[MS1] Gd2CN2O2 in P-3m1, +1.5% biaxial strain in the (0001) plane, other dimensions held: total magnetic moment per atom = 2.00 μB per atom
[r²SCAN+rVV10] Hf₄VS₈Te₂ in P3m1: total magnetic moment per atom = 0.08 μB per atom
[HISS] Ti₂TaV₃C₄ in P3̄m1, at p = 4 GPa (remark: doubtful: the cell isn't fully relaxed): total magnetic moment per atom = 0.30 μB per atom
[HSE06] VMo₂PtTe₈ in P2/m (remark: doubtful): total magnetic moment per atom = 0.16 μB per atom
[PBEsol] Fe₂Au₆Ag in C2/m: total magnetic moment per atom = 0.72 μB per atom
[OFR2] Co2AlSi in Fm-3m, spins alternating (111) planes: total magnetic moment per atom = 0.00 μB per atom
[HSE06] Mn2FeCoC4 in I-4: total magnetic moment per atom = 0.68 μB per atom
[r²SCAN+rVV10] hexagonal Laves phase Mn2Co3Ge in P63/mmc, -0.5% biaxial strain in the (11-20) plane: total magnetic moment per atom = 2.14 μB per atom
[PBEsol] Fe₂Co₅Ni₃ in P3m1, using the Ru₂Co₅Ni₃ cell parameters: total magnetic moment per atom = 1.50 μB per atom
[PBEsol] TiCo₇ in Fm3̄m, under biaxial strain of -0.75% in the (001) plane: total magnetic moment per atom = 1.02 μB per atom
[WC] CoNi2Li in P4/mmm: total magnetic moment per atom = 0.63 μB per atom
[v2-sregTM] Ti₈CoPd₃ in P4/mmm: total magnetic moment per atom = 0.05 μB per atom
[v2-sregTM] LuMnOTe₂ in C2/m: total magnetic moment per atom = 0.81 μB per atom
[r²SCAN] AgCr₄MnSe₈ in F4̄3m, ε_biax = -2.4% in the (001) plane, all other strains zero: total magnetic moment per atom = 1.14 μB per atom
[PBEsol] Co₂Cu₂Ni₃ in R3m: total magnetic moment per atom = 0.71 μB per atom
[PBEsol+SOC] NpAl₃ in Pm3̄m: total magnetic moment per atom = 0.00 μB per atom
[HSE06] Fe₄Pt₃Pd in C2/m: total magnetic moment per atom = 1.82 μB per atom
[PBEsol] Sc2RuAlO6 in R-3: total magnetic moment per atom = 0.10 μB per atom
[AM05] Ti₃Ru in Fm3̄m, at p = 7.5 GPa: total magnetic moment per atom = 0.00 μB per atom
[r²SCAN] NbMoRuCo in F4̄3m, +1.2% strain applied along the [111] axis: total magnetic moment per atom = 0.74 μB per atom
[HSE06] RbPrSe₂ in R3̄m, at p = 1 GPa: total magnetic moment per atom = 0.50 μB per atom
[ωB97X] TiVO₃ in R3c: total magnetic moment per atom = 0.00 μB per atom
[PBEsol] Ni₄Pt₄Cu in I4/mmm, under biaxial strain of -3% in the (110) plane: total magnetic moment per atom = 0.39 μB per atom
[HSE03] FeMnNi₃ in Imm2: total magnetic moment per atom = 1.80 μB per atom